formula, space group, functional, shear modulus [GPa], elastic modulus (E) [GPa], Poisson ratio (ν), calculated density [g/cc], K [GPa], elastic anisotropy index Aᵁ
NiRuGa2, Fm-3m, DFT (r2SCAN), 65.3, 177, 0.35, 9.73, 201, 1.0